First-principles data

We ran DFT-PBEsol on YScNb2O8 (P2) and found that its minimum first-shell distance around Y is 2.228 Å and its maximum distance from Y to its first-shell neighbors is 2.520 Å.